DFT results

At the PBEsol ΔSCF on r2SCAN+rVV10 geometries level, a surface Al atom (bonded to 2 F and 3 O; 1.5 Å below the surface's top heavy atom) of amorphous Al2O3 with a surface fluorine density of 7.2 nm⁻² (remark: its lab check passed, but had no case like this; one small patch, and a learned potential made the glass; the surface is metastable, as it has a lower form) shows an Al 2p3/2 CLS relative to the substrate component of -0.11 eV.